First-principles data

According to r²SCAN+rVV10, SnGaSe3 in Cmc2_1 has a Ga 4s projected DOS at the Fermi level (states/eV per Ga atom) of 0.005, a Ga 4p projected DOS at the Fermi level (states/eV per Ga atom) of 0.034, a Sn 5s projected DOS at the Fermi level (states/eV per Sn atom) of 0.35, a Sn 5p projected DOS at the Fermi level (states/eV per Sn atom) of 0.062 and a Se 4p projected DOS at the Fermi level (states/eV per Se atom) of 0.25.

At the DFT (r2SCAN) level, Sc8CoGa3 in P63mc shows a Sc 3d projected DOS at the Fermi level (states/eV per Sc atom) of 0.15, a Co 3d projected DOS at the Fermi level (states/eV per Co atom) of 0.063, a Ga 4s projected DOS at the Fermi level (states/eV per Ga atom) of 0.003 and a Ga 4p projected DOS at the Fermi level (states/eV per Ga atom) of 0.043.

At the DFT (r2SCAN) level, WVNb14 in P4/mmm shows a Nb 4d projected DOS at the Fermi level (states/eV per Nb atom) of 0.99, a V 3d projected DOS at the Fermi level (states/eV per V atom) of 0.92 and a W 5d projected DOS at the Fermi level (states/eV per W atom) of 0.79.

At the DFT (r2SCAN) level, LaCe3Pr2N6 in C2/m shows a La 5d projected DOS at the Fermi level (states/eV per La atom) of 0.35, a La 4f projected DOS at the Fermi level (states/eV per La atom) of 0.037, a Ce 5d projected DOS at the Fermi level (states/eV per Ce atom) of 0.16, a Ce 4f projected DOS at the Fermi level (states/eV per Ce atom) of 1.50, a Pr 5d projected DOS at the Fermi level (states/eV per Pr atom) of 0.39 and a N 2p projected DOS at the Fermi level (states/eV per N atom) of 0.035.

According to DFT (r2SCAN), Pd2Ni2TiHf2As4 in Pm has a Hf 5d projected DOS at the Fermi level (states/eV per Hf atom) of 0.15, a Ti 3d projected DOS at the Fermi level (states/eV per Ti atom) of 0.31, a Ni 3d projected DOS at the Fermi level (states/eV per Ni atom) of 0.12, a Pd 4d projected DOS at the Fermi level (states/eV per Pd atom) of 0.064, an As 4s projected DOS at the Fermi level (states/eV per As atom) of 0.004 and an As 4p projected DOS at the Fermi level (states/eV per As atom) of 0.058.

At the DFT (r2SCAN) level, MgScLa3 in C2/m shows a La 5d projected DOS at the Fermi level (states/eV per La atom) of 0.99, a La 4f projected DOS at the Fermi level (states/eV per La atom) of 0.11 and a Sc 3d projected DOS at the Fermi level (states/eV per Sc atom) of 0.96.

At the DFT (r2SCAN) level, ZrHf3N in Cm shows a Hf 5d projected DOS at the Fermi level (states/eV per Hf atom) of 0.31, a Zr 4d projected DOS at the Fermi level (states/eV per Zr atom) of 0.41 and a N 2p projected DOS at the Fermi level (states/eV per N atom) of 0.032.

At the DFT (r2SCAN) level, BaCu3Se3 in Pm-3n shows a Ba 5d projected DOS at the Fermi level (states/eV per Ba atom) of 0.014, a Cu 3d projected DOS at the Fermi level (states/eV per Cu atom) of 0.20 and a Se 4p projected DOS at the Fermi level (states/eV per Se atom) of 0.33.

According to DFT (r2SCAN), Sn3Sc5Si in P6_3/mcm has a Sc 3d projected DOS at the Fermi level (states/eV per Sc atom) of 0.71, a Sn 5s projected DOS at the Fermi level (states/eV per Sn atom) of 0.007, a Sn 5p projected DOS at the Fermi level (states/eV per Sn atom) of 0.26 and a Si 3p projected DOS at the Fermi level (states/eV per Si atom) of 0.25.

According to DFT (r2SCAN), Y8P3Se4S in R-3m has an Y 4d projected DOS at the Fermi level (states/eV per Y atom) of 0.48, a P 3p projected DOS at the Fermi level (states/eV per P atom) of 0.050, a Se 4p projected DOS at the Fermi level (states/eV per Se atom) of 0.063 and a S 3p projected DOS at the Fermi level (states/eV per S atom) of 0.042.

According to DFT (r2SCAN), In3Pd4Ti in P4/mmm has a Ti 3d projected DOS at the Fermi level (states/eV per Ti atom) of 1.81, a Pd 4d projected DOS at the Fermi level (states/eV per Pd atom) of 0.26, an In 5s projected DOS at the Fermi level (states/eV per In atom) of 0.074 and an In 5p projected DOS at the Fermi level (states/eV per In atom) of 0.36.

According to DFT (r2SCAN), FeNiAl2 in Fm-3m has a Fe 3d projected DOS at the Fermi level (states/eV per Fe atom) of 0.62, a Ni 3d projected DOS at the Fermi level (states/eV per Ni atom) of 0.23 and an Al 3p projected DOS at the Fermi level (states/eV per Al atom) of 0.12.